Computed values

second transition state in the aqueous cleavage of the Si-N bond of Si(OSiH3)(NH2)2-NHSiH3 (a cluster model of silicon oxynitride) by HO2⁻ (keeping its O-O bond), 3 further explicit waters, etchant at 1 mol/L, associative path; at this point: H transfer; ωB97M-V/SMD//B3LYP-D4; Wiberg bond order (WBO) of the silicon–nitrogen bond to the leaving group: 0.47; IAO atomic charge at the Si centre: 1.72 e; IAO partial charge of the leaving nitrogen atom: -1.07 e
first intermediate in the aqueous cleavage of the Si-N bond of Si(OH)2F-NHSiH3 (a cluster model of silicon nitride) by HF with H3PO4, 3 further explicit waters, etchant at 1 mol/L, its parts already together, associative path; at this point: adduct; ωB97M-V/SMD//B3LYP-D4; Wiberg bond order (WBO) of the silicon–nitrogen bond to the leaving group: 0.43; IAO atomic charge at the Si centre: 1.91 e; IAO partial charge of the leaving nitrogen atom: -0.95 e